First-principles data

Zr2Ti2Zn2GaSi in C222
functional: AM05
mean density of states in a window of roughly ±0.4 eV centred on E_F: 0.710 states/eV per atom

La6Al2O in Fm-3m, neutral O vacancy, 36-atom cell
functional: HSE06 hybrid DFT
mean density of states in a window of roughly ±0.4 eV centred on E_F: 0.761 states/eV per atom

tetragonal NiRuCa2Ge2 in P-4m2
functional: r²SCAN+rVV10
mean density of states in a window of roughly ±0.4 eV centred on E_F: 0.586 states/eV per atom

orthorhombic BiIn6Ni4Sb in Amm2
functional: DFT-LDA
mean density of states in a window of roughly ±0.4 eV centred on E_F: 0.488 states/eV per atom

tetragonal Sn3InPd4Ba2 in P-4m2, neutral In-on-Pd antisite (site 3 of 3), supercell size: 30 atoms
functional: SCAN+rVV10
mean density of states in a window of roughly ±0.4 eV centred on E_F: 0.518 states/eV per atom

monoclinic Al2Ni3Co3Nb4 in Pm
functional: r²SCAN+rVV10
mean density of states in a window of roughly ±0.4 eV centred on E_F: 1.105 states/eV per atom

monoclinic Cd5Au3 in C2/c, Sn incorporated on the Cd sublattice (6-fold site), 1 in every 20 substituted
functional: r2SCAN meta-GGA
remark: doubtful
mean density of states in a window of roughly ±0.4 eV centred on E_F: 0.242 states/eV per atom

hexagonal Si3C in P-6m2, O incorporated on the C sublattice, 1 in every 8 substituted
functional: r2SCAN meta-GGA
mean density of states in a window of roughly ±0.4 eV centred on E_F: 0.090 states/eV per atom